Formula & Symmetry & Method & Atomic volume [Å3/atom] \\
\hline
ordered MgSe$_{0.5}$S$_{0.5}$ & R$\bar{3}$m & r²SCAN+rVV10 & 19 \\
MgRuO$_{4}$ & P2/c & r²SCAN & 11 \\